Crystal  Functional  d_min(Co-Zn) [Å]  Nearest-neighbor Zn-Zn distance [Å]
zeta-CoZn13  rev-vdW-DF2  2.517  2.532